When the reaction Si-O + H2O → Si-OH + H-O of one molecule with one Si-O bond in glassy Na2Si2O5 (at one 1.67 Å bond picked for a low product, with the attacked Si bonded to 4 O, and the leaving O to 2 Si and 1 Na at angles of 92° and 150° to the bond, before the molecule comes) is calculated with r2SCAN+rVV10 (remark: a learned potential made the glass), the Bader atomic charge Q of the attacked silicon centre is 3.20 e and the Bader effective charge of the departing O atom is -1.66 e.
We ran PBE0-D3(BJ) on gaseous WCl5(OSiMe3) and found that its min. d(W-Cl) (central atom–ligand) is 2.290 Å, its longest W-Cl bond length, centre to ligand is 2.320 Å, its d(W-O), centre to ligand is 1.802 Å, its IAO charge on the central W is 1.50 e and its QTAIM charge on the central W is 2.76 e.
When an In atom (neighbours O at 2.02, 2.11, 2.12 and 2.18 Å; nearest metal Ga at 3.12 Å; 2.41 Å from the defect) at an O vacancy (charge +1; the missing O was bonded to 3 In; nearest metals In at 2.1 Å, In at 2.3 Å, In at 2.4 Å, In at 2.8 Å and Ga at 3.7 Å) in amorphous indium-gallium oxide (3:1 In:Ga) is calculated with r2SCAN meta-GGA (remark: not checked against measurements; a learned potential made the glass; it may ionize in a larger cell; this method's Ga and In couplings were 30 to 70% too small in two measured radicals; the isotropic part lacks core polarization; this form is never the stable one in HSE06), the ¹¹⁵In isotropic hyperfine coupling constant is 415 MHz, the ¹¹⁵In A-tensor principal value (smallest by absolute value) is 405 MHz, the principal value of A(¹¹⁵In) with the second-largest magnitude is 406 MHz and the A_max(¹¹⁵In) (hyperfine principal value of largest magnitude) is 435 MHz.
When the Mn_{Ge} defect in rutile germanium oxide in P4_2/mnm, no. 136 (lowest-energy structure taken separately for each charge) is calculated with DD-r2SCAN (remark: the supercell may bias an open shell's anisotropy; not checked against measurements), the dE_f/dε for biaxial strain in the (001) plane, tension positive, q = 0 is 9 meV/% and the dE_f/dε (uniaxial stress ∥ [100], tensile ε > 0, q = 0) is 2 meV/%.
We ran r2SCAN meta-GGA on t-Hf0.5Zr0.5O2 (space group P42/nmc) co-doped with 3.12% Gd and 3.12% Ga on cation sites plus 1.56% compensating V_O per O site (relaxed lattice parameters and positions (zero stress), one Hf15Zr15GdGaO63 SQS, no configurational averaging) (remark: not checked against measurements; the tetragonal cell is distorted, and is tetragonal only on average) and found that its average high-frequency dielectric constant ε_∞ is 4.82.
We ran scalar-relativistic PBE0 on a two-atom system of uncharged O and Hf in free space (lowest-energy electronic solution found, classical scattering integral over the repulsive part of the pair potential, energy as E_CM) (remark: not checked against measurements) and found that its σ_m at 100 eV is 2.70 Å², its σ_m at 300 eV is 1.70 Å², its σ_m at 1000 eV is 0.900 Å² and its σ_m at 3000 eV is 0.438 Å².
We ran ωB97M-V without VV10//ωB97X-D3(BJ) on gaseous IrOBr4 (name: tetrabromooxoiridium) (remark: not checked against measurements) and found that its mean electronic polarisability at zero frequency is 20.9 Å^3.
We ran r2SCAN meta-GGA on the Ni_{i} defect in orthorhombic tritantalum pentanitride and found that its d_min(Ni–N), q = +4 is 2.01 Å, its d_min(Ni–N), q = +3 is 1.86 Å, its d_min(Ni–N), q = +2 is 2.14 Å and its d_min(Ni–N), q = +1 is 1.94 Å.